First-principles data

Crystal	Symmetry	System	Method	Remark	Result
gaseous AlCl(PH3)	-	name: chloro(phosphine)aluminium	ωB97M-V//ωB97X-D3(BJ)	-	aluminum 3s content of the orbital vacated by vertical electron removal 56 %; chlorine 3p content of the orbital vacated by vertical electron removal 16 %; aluminum 3p content of the orbital vacated by vertical electron removal 13 %; phosphorus 3p content of the orbital vacated by vertical electron removal 8 %; rms radius of the orbital vacated by ionization without geometry relaxation 2.1 Å
bare Cu(111)	-	reaction Mo(NtBu)2(NMe2)2 → Mo(NtBu)(NMe2)2* + NtBu* (Mo(NtBu)2(NMe2)2 = bis(tert-butylimido)bis(dimethylamido)molybdenum), 1.48 nm² cell, gas at 10 Pa	transition-state theory on optB88-vdW//r2SCAN+rVV10	r2SCAN+rVV10 missed its lab check on sticking probabilities; with estimated vibrations	log10 of the first-order rate constant for reaction of the adsorbed species, in s⁻¹, at 250 °C 2.9
reaction ZrF4(PH3)(g) → ZrF4(g) + PH3(g)	-	-	PBE0-D3(BJ)//ωB97X-D3(BJ)	not checked against measurements	0 K bond dissociation energy 0.38 eV
Si	P63/mmc	slip by [0001] on (10-10), between atomic planes 2.21 Å apart	LDA on r2SCAN geometries	not checked against measurements	unstable stacking fault energy γ_usf with relaxation only normal to the slip plane 1235 mJ/m²
magnesium oxide	#225	boron interstitial (B_i), in the lowest form on its migration path	DFT (r2SCAN)	the supercell may bias an open shell's anisotropy; not checked against measurements	lowest eigenvalue of the elastic dipole tensor in charge state -1, with the Fermi level at the VBM (positive for lattice expansion) 25.5 eV; P2 (principal elastic dipole components ordered P1 ≤ P2 ≤ P3, positive = expansive), q = -1, EF = E_VBM 25.5 eV; largest principal value of the elastic dipole tensor in charge state -1 with the Fermi level at the VBM (positive for lattice expansion) 26.4 eV
amorphous SiO2 with 4.1 F per nm²	-	etch step (*O)2SiF2 + HCl(g) → (*O)SiClF2 + *OH (HCl breaking the Si-O back bond), at the Si that starts bonded to F at 1.56, F at 1.58, O at 1.60 and O at 1.61 Å, whose 1.61 Å bond breaks, 1.45 nm² cell	RPBE//r2SCAN+rVV10	not checked against measurements; one patch of a glass that a learned potential made; one site of one small amorphous model; the surface is metastable, as it has a lower form	pre-reaction adsorption energy (negative = favorable) 0.11 eV; ΔE_rxn from isolated reactants to product 0.56 eV; reaction energy ΔE at the best site identified (product minus isolated reactants) 0.10 eV
adsorbate-free Mo(110) surface	-	ordered monolayer of the thiol C2H6S (R-SH → RS* + ½ H2, R = ethyl), 4.77 molecules per nm², 1 per cell	r2SCAN+rVV10 on rev-vdW-DF2 geometries	not checked against measurements	monolayer formation energy per molecule from the uncoated substrate and the vapor (negative values favorable) -2.74 eV; WF of the uncoated surface 4.76 eV
amorphous Ga2O3	-	Ga atom (bonded to 4 O; to 5 O without the defect; 2.17 Å from the defect) at an O vacancy holding one H (charge +1; as H on metal; the missing O was bonded to 3 Ga; nearest metals Ga at 1.9 Å, Ga at 2.2 Å, Ga at 2.3 Å, Ga at 3.3 Å and Ga at 3.7 Å)	LAK on r2SCAN geometries	such values missed their lab check; a learned potential made the glass	C_Q (e²qQ/h) of ⁷¹Ga 23.4 MHz